Calculated properties

TiSi₂ (Cmcm), anti-site disordering, degree of long-range order η = 0.50, 1 for perfect order, 0 for a random alloy by PBEsol (remark: the lattice partly rebuilt itself on relaxing; a cell changed shape, which a film might not allow) → atomic RMSD from ideal lattice sites 0.53 Å, largest principal strain against the perfect crystal at equal volume (in any cell, uncertain by up to 2 points) 10.6 %
Mo₂N (I4₁/amd), randomly distributed H_N substitutional defects, 36% of N sites, equivalent to 12.0 per 100 total lattice sites by PBEsol (remark: the perfect host distorts too; even the perfect host changes shape in PBEsol, so it may not keep this structure) → atomic RMSD from ideal lattice sites 0.07 Å, largest principal strain against the perfect crystal at equal volume (in any cell, uncertain by up to 2 points) 1.3 %
RuAl (Pm3̄m), randomly distributed S_Al substitutional defects, 12% of Al sites, equivalent to 6.1 per 100 total lattice sites by PBEsol → atomic RMSD from ideal lattice sites 0.13 Å, largest principal strain against the perfect crystal at equal volume (in any cell, uncertain by up to 2 points) 0.5 %
W (Im3̄m), randomly distributed Si_W substitutional defects, 12.0 for every 100 atomic sites of the perfect crystal by PBEsol → atomic RMSD from ideal lattice sites 0.04 Å, largest principal strain against the perfect crystal at equal volume (in any cell, uncertain by up to 2 points) 0.3 %
Pd₂Si (P6̄2m), vacancies created by randomly removing Si atoms, 17% of Si sites, equivalent to 5.8 per 100 total lattice sites by PBEsol (remark: part may come from the host's own distortion; many defects may have changed form on relaxing; a cell changed shape, which a film might not allow) → atomic RMSD from ideal lattice sites 0.25 Å, largest principal strain against the perfect crystal at equal volume (in any cell, uncertain by up to 2 points) 3.3 %